Calculated properties

DFT-HSE06 run on ordered LaAl0.75Ga0.25 (C2/m) finished: density of states within about 0.2 eV of the Fermi energy = 0.396 states/eV per atom, isotropic shear modulus μ (Hill approximation) = 36.28 GPa, E_Hill = 89.26 GPa, Poisson's ratio (Voigt–Reuss–Hill average) = 0.230, speed of sound (longitudinal, polycrystalline) = 4.319 km s⁻¹, aggregate shear-wave velocity VS = 2.557 km s⁻¹
SevenNet-l3i5 (machine-learned potential) run on Ag2AsF5O (Imm2), biaxially strained by +2% in the (001) plane finished: strain energy = 2.845 meV atom⁻¹, direction-averaged in-plane stress σip (positive for tension) = 1.214 GPa
r²SCAN+rVV10 run on C6H7NO3 (P21/m), at 1.5 GPa finished: effective mass of electrons = 2.57 m0
PET-OMat-S (machine-learned potential) run on Zr4TiMoN6 (Amm2) finished: lowest optical-branch frequency at the BZ center (negative for an imaginary mode) = 123.0 cm-1
DFT (LDA) run on HfNb3O8 (R-3m), +1% biaxial strain in the (0001) plane finished: density of states within about 0.4 eV of the Fermi energy = 0.705 states/eV per atom
DFT-PBEsol run on tungsten phosphide (I41md) finished: density of states within about 0.2 eV of the Fermi energy = 0.530 states/eV per atom, ⟨vF⟩ = 4.826 10⁵ m/s, isotropic shear modulus μ (Hill approximation) = 124.6 GPa, E_Hill = 322.7 GPa, relative total energy (Pnma phase taken as zero) = 13.71 meV atom⁻¹, Poisson's ratio (Voigt–Reuss–Hill average) = 0.294
rev-vdW-DF2 run on Ge3Se2SnTe2 (Pm), under +6.75% shear between [010] and [001] finished: average nearest-neighbour interatomic distance = 2.700 Å, shortest Ge–neighbor distance in the first coordination shell = 2.569 Å, maximum first-shell bond length around germanium = 3.307 Å
SevenNet-l3i5 (machine-learned potential) run on Ba5Pt2Sn (I4/mcm) finished: bulk modulus = 29 GPa
DFT-r2SCAN run on Hf3NbO8 (Cmmm), +4.5% strain applied along the [010] axis finished: average volume per atom = 11.0 Å³ per atom
PET-OMat-S (machine-learned potential) run on Mn5WZr4 (P4/mmm) (remark: without LO-TO splitting) finished: top zone-centre optical mode = 269 cm-1
DFT-PBEsol run on MgTiF6 (R-3) (remark: doubtful: the cell may not be fully relaxed) finished: isotropic shear modulus μ (Hill approximation) = 29.40 GPa, E_Hill = 58.45 GPa, C11 = 55.28 GPa, C12 = -20.53 GPa, C13 = 12.68 GPa, C33 = 72.95 GPa
DFT-r2SCAN run on PdSi3Ta3 (C2/m) finished: ρ_calc = 11.43 g cm⁻³, average nearest-neighbour interatomic distance = 2.452 Å, unit-cell edge length a = 10.02 Å, lattice parameter b = 3.659 Å, lattice parameter c = 12.47 Å, β (conventional cell) = 111.2 deg
TPSS run on O3PtZn (Cmmm) (remark: doubtful: it includes the strain energy of another functional's geometry) finished: formation energy per atom = -0.80 eV atom⁻¹
DFT-HSE06 run on lanthanum oxyorthosilicate (C2/c), (001) plane strained biaxially by +3%, remaining dimensions unchanged finished: calculated band-gap energy = 5.49 eV; vs measured: La2SiO5 (P21/c): optical gap 4.94 eV (undoped, indirect-allowed Tauc plot, diffuse reflectance)
AM05 run on AlF6La (Fm-3m), +2% uniaxial deformation along [110], cell otherwise fixed finished: calculated direct band gap = 6.375 eV
DFT-r2SCAN run on MgSe4V2 (C2/m) finished: formation energy per atom = -0.98 eV atom⁻¹
DFT-r2SCAN run on Pd2Pt7AuAg (Cm), +1% biaxial strain in the (010) plane finished: average volume per atom = 15.6 Å³ per atom
MACE-MPA-0 (machine-learned potential) run on AsCoLa (I41md), at the lattice parameters of LaPtAs finished: bulk modulus = 49 GPa
MACE-MPA-0 (machine-learned potential) run on ThCuSbO (P4/nmm) finished: C44 = 16.47 GPa, Poisson's ratio (Voigt–Reuss–Hill average) = 0.373, speed of sound (longitudinal, polycrystalline) = 3.886 km s⁻¹, aggregate shear-wave velocity VS = 1.747 km s⁻¹, elastic Debye temperature θD = 219.2 K
OFR2 run on Ruddlesden-Popper Ba2O4Zr, +3% strain applied along the [001] axis finished: calculated band-gap energy = 3.30 eV
MACE-MPA-0 (machine-learned potential) run on BaGe2PdRh (F222), F222 ordered phase finished: bulk modulus = 60 GPa
DFT-r2SCAN run on Cu6O8Zn (Fm-3m), -1.5% strain applied along the [111] axis finished: average volume per atom = 12.2 Å³ per atom
MS2 run on C4Ga4LiNa3 (P-6m2) finished: formation energy per atom = 0.46 eV atom⁻¹
DFT (LDA) run on Co4InPt5 (P4/mmm) (remark: doubtful: it includes the strain energy of another functional's geometry) finished: formation energy per atom = -0.05 eV atom⁻¹
optB88-vdW run on AsNiV (Pnma) (remark: doubtful: it includes the strain energy of another functional's geometry) finished: formation energy per atom = -0.34 eV atom⁻¹
DFT-HSE06 run on AgAlCuTi (F-43m), at the lattice parameters of ScAgCuAl finished: calculated band-gap energy = 0.00 eV
rev-vdW-DF2 run on Ca2H2O3 (P-3m1), +1.6% uniaxial deformation along [11-20], cell otherwise fixed finished: threshold energy for strong absorption (10 per micrometer) = 4.988 eV, optical reflectance for 589 nm light = 8.235 %, n(589 nm) = 1.805, extinction coefficient at 589 nm = 0.000, n(193 nm) = 1.909, extinction coefficient at 193 nm = 0.420
PBEsol+SOC run on MnNi2 (Immm) (remark: not the ground state) finished: density of states within about 0.2 eV of the Fermi energy = 1.668 states/eV per atom, maximum local spin moment = 1.825 μ_B, maximum absolute local orbital moment = 0.015 μ_B
PET-OMat-S+D3(BJ) (machine-learned potential) run on Bi4Br2Ru (I4/m) (remark: doubtful: the cell's symmetry or starting geometry may have kept it from a lower structure) finished: average volume per atom = 30.1 Å³ per atom
DFT-PBEsol run on CdPd5Zn2 (I4/mmm) finished: average volume per atom = 14.8 Å³ per atom
DFT-r2SCAN run on MnCu5P (P4/mmm) finished: density of states within about 0.2 eV of the Fermi energy = 0.380 states/eV per atom, DOS spin polarization near EF = -11.06 %, maximum local spin moment = 4.071 μ_B
vdW-DF-C09 run on CoCu4Ni5 (P4/mmm) (remark: doubtful: the average over energy may be far from the value at the Fermi level itself, and can even change the other way) finished: density of states within about 0.2 eV of the Fermi energy = 1.111 states/eV per atom